HSE run on Ta substituting for Mo in free-standing monolayer 2H-MoS2 (remark: a lower bound, as the guest's own compounds aren't counted; not checked against measurements) finished: formation energy when neutral (Mo-rich, with Ta from bcc Ta) = -0.32 eV, formation energy when neutral (S-rich, with Ta from bcc Ta) = -3.24 eV
r2SCAN+rVV10 run on Bi substituting for W in free-standing monolayer 2H-WSe2 (remark: a lower bound, as the guest's own compounds aren't counted; not checked against measurements) finished: formation energy when neutral (W-rich, with Bi from solid Bi) = 5.01 eV, formation energy when neutral (Se-rich, with Bi from solid Bi) = 3.38 eV
HSE run on W substituting for S in free-standing monolayer 2H-WS2 (remark: not checked against measurements) finished: formation energy when neutral (from bcc W and α-S) = 6.81 eV, formation energy when neutral (W-rich) = 5.44 eV, formation energy when neutral (S-rich) = 9.56 eV
r2SCAN+rVV10 run on substitutional OH at the Se site in a freestanding InSe monolayer (remark: not checked against measurements) finished: formation energy when neutral (from O2 gas, H2 gas and solid Se) = -0.60 eV
rev-vdW-DF2 run on an adatom of Au on free-standing monolayer 2H-MoSe2 (remark: not checked against measurements) finished: formation energy when neutral (from fcc Au) = 2.43 eV
rev-vdW-DF2 run on Nb substituting for B in free-standing single-layer h-BN (remark: depends on the cell's size; a lower bound, as the guest's own compounds aren't counted; not checked against measurements) finished: formation energy when neutral (B-rich, with Nb from bcc Nb) = 6.21 eV, formation energy when neutral (N-rich, with Nb from bcc Nb) = 3.66 eV
r2SCAN+rVV10 run on Pt substituting for Mo in free-standing monolayer 2H-MoTe2 (remark: not checked against measurements) finished: formation energy when neutral (from fcc Pt and bcc Mo) = 2.02 eV
HSE run on Br substituting for S in free-standing monolayer 1T-HfS2 (remark: depends on the cell's size; not checked against measurements) finished: formation energy when neutral (from solid Br and α-S) = 0.61 eV